First-principles data

We ran DFT-r2SCAN on monoclinic TiGe2O6 [#5] and found that its calculated density is 3.55 g/cm^3, its E_hull (compound itself excluded from the hull) is 82 meV/atom and its energy of cohesion is 5.52 eV/atom.
We ran r²SCAN+U+rVV10 on a (101)-oriented triclinic La2CuO2(O2)2 surface [#2] and found that its γ_surf is 0.94 J/m2.
When tetragonal Fe2Pd2Pt [#83] is calculated with DFT-r2SCAN, the net magnetic moment μ is 1.52 μ_B/atom.
We ran G0W0 with the Bethe-Salpeter equation (from r²SCAN) on orthorhombic Ge2ON2 [#36] and found that its lowest direct exciton energy (G0W0+BSE) is 4.95 eV and its computed exciton binding energy E_b accounted for in the optical band gap is 0.33 eV.
When a (102)-oriented tetragonal Na2InGaGe4N8 surface [#81] is calculated with band alignment in G0W0 (on r²SCAN's bands), the G0W0 ionization potential is 6.73 eV, the EA (G0W0) is 3.76 eV, the G0W0 driving force for photocatalytic hydrogen evolution at pH 7 is 0.27 eV, the hole driving force for water oxidation (G0W0, pH 7) is 1.47 eV and the lower of the G0W0 driving forces for HER and OER on the most stable facet at pH 7 is 0.27 eV.
We ran r²SCAN+rVV10 on Ba2InAs2F [I-42d] and found that its average volume per atom is 28.4 Å³ per atom.
When triclinic Ga5IrSi3O15 [#2] is calculated with HSE06 with spin-orbit coupling where it matters, at 300 K, the density of states effective mass for electrons m_de with the HSE06 hybrid functional is 0.40 m0.
We ran DFT-HSE06 on suanite (Mg2B2O5) and found that its computed band-gap energy is 7.21 eV.